Calculated properties

Crystal  System  Method  Remark  ¹⁷O quadrupole coupling C_Q (eQV_zz/h) [MHz]
a-InGaZnO<sub>4</sub> (cooling rate 3 K/ps)  O atom (bonded to 2 Ga and 2 Zn; 3.43 Å from the defect) at an O vacancy (charge 0; the missing O was bonded to 2 In and 1 Ga; nearest metals Ga at 1.5 Å, In at 1.8 Å, In at 2.4 Å, Zn at 3.2 Å and Zn at 3.2 Å)  LAK on r2SCAN geometries  such values missed their lab check; a learned potential made the glass  3.13